compound; case; theory; remark; log10 of the desorption rate constant in s⁻¹ (200 °C); log10 of the desorption rate constant in s⁻¹ (300 °C); log10 of the desorption rate constant in s⁻¹ (400 °C)
CH3CH(CH3)OH adsorbed on the Si/Ti termination of Ti5Si3(0001); -; detailed balance with unit sticking on optB88-vdW//rev-vdW-DF2; "the same calculation in rev-vdW-DF2 missed its lab check on binding energies; the program warned about an electronic state"; 3.8; 5.9; 7.4
Cu(hfac)(vtms) adsorbed on Al/Cu-terminated η2-CuAl(001) (axes b < c < a); hfac: hexafluoroacetylacetonate, vtms: vinyltrimethylsilane, SiC5H12; detailed balance with unit sticking on RPBE//rev-vdW-DF2; the same calculation in rev-vdW-DF2 missed its lab check on binding energies; 6.0; 8.3; 9.8